[GGA-PBE] Y6TaNbO14 in C2/m: ΔEf = -3.40 eV per atom
[MACE-MPA-0 (machine-learned potential)] trigonal CdZnS2 in P3m1, no. 156: ΔEf = -0.70 eV per atom
[PET-OMat-S (machine-learned potential)] Cd2Sn2As3P in C2: ΔEf = -0.12 eV per atom
[SevenNet-0 (machine-learned potential)] hexagonal ZrTiInN in P-6m2, no. 187: ΔEf = -1.10 eV per atom
[LDA] tetragonal Pb4Sn4S4TeSe3 in I4/mmm, no. 139: ΔEf = -0.48 eV per atom
[PET-OMAD-S (machine-learned potential)] GeSi2C2Sn in Cm: ΔEf = 0.37 eV per atom
[vdW-DF] K5Sr2Bi3 in I4/mmm: ΔEf = -0.69 eV per atom
[PBE+D3(BJ)] trigonal PtSeTe in P3m1, no. 156: ΔEf = -0.38 eV per atom
[MACE-MPA-0 (machine-learned potential)] tetragonal Zr2Si3Ge5 in I-4m2, no. 119 (remark: doubtful: it relaxed to a cell whose proportions differ from the given one's by over 8%): ΔEf = 0.21 eV per atom
[PBE+D3(BJ)] rhombohedral BiSb7Te12 in R3m, no. 160: ΔEf = -0.14 eV per atom
[GGA-PBE] cubic zirconium(III) nitride: ΔEf = -1.76 eV per atom; vs experimental value: formation enthalpy = -364.91 kJ/mol (298 K)
[PET-MAD-S 1.6+D3(BJ) (machine-learned potential)] chalcopyrite cadmium tin diarsenide: ΔEf = -0.19 eV per atom; vs experimental value: formation enthalpy = -0.157 eV/atom